First-principles data

According to r2SCAN, carbon replacing nitrogen (site 4 of 8) in NbMo3N4 (space group P3m1, No. 156) (12.5% C) has a lattice constant a of 2.881 Å, a unit-cell parameter c of 22.91 Å, a mean dopant-site bond length (CN = 6) of 2.211 Å and a relative change in mean atomic volume of 0.985 %.
According to PBEsol, Fe4CoPdNi2 (space group I4mm, No. 107) has a lattice constant a of 3.595 Å, a unit-cell parameter c of 14.13 Å, a crystal density of 9.203 g/cm3, a mean distance to the closest neighbouring atom of 2.480 Å and a shortest interatomic distance of 2.459 Å.
At the r2SCAN level, Sc substituting for Ca (next to 4 Ca and 12 Pt) in Ca3Pt8In (space group Cm) (1 in 9) shows a lattice constant a of 9.316 Å, a b-axis lattice constant of 5.379 Å, a unit-cell parameter c of 9.325 Å, a mean dopant-site bond length (CN = 16) of 3.166 Å and a relative change in mean atomic volume of -0.547 %.
According to r2SCAN, Hf4FeGa (space group P4/mcc, No. 124) has a lattice constant a of 6.430 Å, a unit-cell parameter c of 5.551 Å, a crystal density of 12.15 g/cm3, a mean distance to the closest neighbouring atom of 2.656 Å and a shortest interatomic distance of 2.632 Å.
According to r2SCAN, silver replacing zinc in Ca3Pt7Zn2 (space group C2/m, No. 12) (1 in 6) has a lattice constant a of 9.447 Å, a b-axis lattice constant of 5.453 Å, a unit-cell parameter c of 9.071 Å, a mean dopant-site bond length (CN = 6) of 2.691 Å and a relative change in mean atomic volume of 0.680 %.
At the r2SCAN level, germanium replacing antimony in YScSb2 (space group R-3m, No. 166) (1 in 14) shows a lattice constant a of 4.260 Å, a unit-cell parameter c of 20.86 Å, a mean dopant-site bond length (CN = 6) of 2.886 Å and a relative change in mean atomic volume of -1.127 %.
At the r2SCAN level, BaSe3 (barium triselenide) (space group Cmcm, No. 63) shows a lattice constant a of 8.446 Å, a b-axis lattice constant of 10.81 Å and a unit-cell parameter c of 6.010 Å.
At the r2SCAN level, germanium replacing indium (next to 4 As) in In3Ga4P3As4 (space group R3m, No. 160) (1 in 9) shows a lattice constant a of 4.073 Å, a unit-cell parameter c of 70.03 Å, a mean dopant-site bond length (CN = 4) of 2.460 Å and a relative change in mean atomic volume of -0.343 %.
According to r2SCAN, iodine replacing sulfur (site 2 of 3) in Cd5S3Te2 (space group R3m, No. 160) (1 in 12) has a lattice constant a of 4.393 Å, a unit-cell parameter c of 53.65 Å, a mean dopant-site bond length (CN = 4) of 3.027 Å and a relative change in mean atomic volume of 2.834 %.
At the r2SCAN level, selenium replacing nitrogen in chalcopyrite zinc tin nitride (1 in 16) shows a lattice constant a of 4.831 Å, a unit-cell parameter c of 9.692 Å, a mean dopant-site bond length (CN = 4) of 2.459 Å and a relative change in mean atomic volume of 4.903 %.
According to r2SCAN, CaPdAs2 (space group P2_1/m, No. 11) has a lattice constant a of 4.262 Å, a b-axis lattice constant of 4.683 Å and a unit-cell parameter c of 8.614 Å.
At the r2SCAN level, HfCrCo (space group Amm2, No. 38) shows a lattice constant a of 8.203 Å, a b-axis lattice constant of 4.933 Å and a unit-cell parameter c of 8.215 Å.
According to r2SCAN, TaNb2SiC4 (space group P3m1) has a lattice constant a of 3.296 Å and a unit-cell parameter c of 11.22 Å.
At the r2SCAN level, Sr2CaAu2 (space group P4/mbm, No. 127) shows a lattice constant a of 8.208 Å and a unit-cell parameter c of 4.542 Å.
According to r2SCAN, Ti2TaSn (space group P4_2/mmc, No. 131) has a lattice constant a of 5.230 Å and a unit-cell parameter c of 5.293 Å.
According to r2SCAN, iron replacing rhodium in TiRh3 (space group P6_3/mmc, No. 194) (1 in 18) has a lattice constant a of 5.466 Å, a unit-cell parameter c of 4.336 Å, a mean dopant-site bond length (CN = 12) of 2.708 Å and a relative change in mean atomic volume of -0.062 %.